DFT results

PBEsol gives Sn6CO2 [P-31m] a lowest optical phonon at the zone centre (negative if imaginary) of -245.9 cm⁻¹.

SOGGA11 gives Rh4CuAl5 [P4/mmm] a lowest optical phonon at the zone centre (negative if imaginary) of 69.11 cm⁻¹.

PBEsol predicts that Ba2NiZn3Si2 [P3m1] has a lowest optical phonon at the zone centre (negative if imaginary) of 48.03 cm⁻¹.

PET-OMAD-S (machine-learned potential) gives BaRuN3 [C2/m] a lowest optical phonon at the zone centre (negative if imaginary) of 67.50 cm⁻¹.

PET-MAD-S 1.6 (machine-learned potential) gives FrK2Au3Sb2 [R-3m] a lowest optical phonon at the zone centre (negative if imaginary) of 33.54 cm⁻¹.

MACE-MPA-0 (machine-learned potential) predicts that La6AsP4Bi [C2/m] has a lowest optical phonon at the zone centre (negative if imaginary) of 64.55 cm⁻¹.

PBEsol predicts that SrScIr2Ga2 [P-3m1] has a lowest optical phonon at the zone centre (negative if imaginary) of 86.95 cm⁻¹.

PET-OMAD-S+D3(BJ) (machine-learned potential) gives Rb4CdAs2 [R-3m] a lowest optical phonon at the zone centre (negative if imaginary) of 34.70 cm⁻¹.

LDA predicts that CS2 [P42/mnm] (pressure: 2 GPa) has a lowest optical phonon at the zone centre (negative if imaginary) of 83.22 cm⁻¹.

rVV10 predicts that CBr3F [Pnma] (pressure: 1.5 GPa) has a lowest optical phonon at the zone centre (negative if imaginary) of 24.24 cm⁻¹.

PBEsol gives HfPtS4 [I41md] a lowest optical phonon at the zone centre (negative if imaginary) of -87.05 cm⁻¹.

MACE-MPA-0 (machine-learned potential) gives V2MoAl [P42/mmc] a lowest optical phonon at the zone centre (negative if imaginary) of 69.98 cm⁻¹.